Computed values

RPBE-D3//r²SCAN+rVV10 gives atomic N on H/Ge(111) with a single H bonded to each top Ge atom (coverage 0.80 per nm², reacted: NH (with H from the surface, on Ge)) (remark: not checked against measurements; other products may be lower) a reactive adsorption energy relative to the gas-phase molecule (negative = exothermic) of -3.36 eV.
RPBE-D3//r²SCAN+rVV10 gives F₂ on fluorinated cubic bixbyite In₂O₃(111) with F_br at 3.4 nm⁻² (coverage 0.56 per nm², reacted: split into 2 × F (on In), 1 F-F bond opened) (remark: not checked against measurements; other products may be lower) a reactive adsorption energy relative to the gas-phase molecule (negative = exothermic) of -2.30 eV.
ωB97M-V//r²SCAN+rVV10 predicts that WCl₅ on clean GaN(101̄0) (coverage 1.01 per nm², reacted: split into WCl4 (on Ga and N) and Cl (on Ga), 1 W-Cl bond opened) (remark: not checked against measurements; other products may be lower) has a reactive adsorption energy relative to the gas-phase molecule (negative = exothermic) of -4.91 eV.
RPBE-D3//r²SCAN+rVV10 gives F₂ on the (101) face of fluorinated anatase TiO₂ with 5.2 terminal F and 5.2 bridging F per nm² (coverage 0.86 per nm², reacted: split into 2 × F (on Ti), 1 F-F bond opened) (remark: not checked against measurements; other products may be lower) a reactive adsorption energy relative to the gas-phase molecule (negative = exothermic) of -0.40 eV.
HSE06-D3//r²SCAN+rVV10 gives MeSH adsorbed on bare monoclinic HfO2(-111) (coverage 0.76 per nm², reacted: split into CH3S (on Hf) and H (on O), 1 S-H bond opened) (remark: not checked against measurements; other products may be lower) a reactive adsorption energy relative to the gas-phase molecule (negative = exothermic) of -1.75 eV.
HSE06-D3//r²SCAN+rVV10 gives Si2Cl6 adsorbed on bare wurtzite ZnO(10-10) (coverage 0.75 per nm², reacted: split into Si2Cl5 (on O and Zn) and Cl (on Zn), 1 Si-Cl bond opened) (remark: not checked against measurements; other products may be lower) a reactive adsorption energy relative to the gas-phase molecule (negative = exothermic) of -4.20 eV.
RPBE-D3//r²SCAN+rVV10 predicts that H₂O₂ adsorbed on the clean β-Si₃N₄(0001) surface (coverage 0.67 per nm², reacted: split into 2 × OH (on Si), 1 O-O bond opened) (remark: not checked against measurements; the surface is metastable, as it has a lower form; other products may be lower) has a reactive adsorption energy relative to the gas-phase molecule (negative = exothermic) of -5.98 eV.
RPBE-D3//r²SCAN+rVV10 gives SiH₂Cl₂ adsorbed on fluorinated α-Al₂O₃(0001) with 5.1 terminal F and 5.1 bridging F per nm² (coverage 0.73 per nm², reacted: split into SiH2Cl (on F) and Cl (on Al), 1 Si-Cl bond opened) (remark: not checked against measurements; other products may be lower) a reactive adsorption energy relative to the gas-phase molecule (negative = exothermic) of -0.69 eV.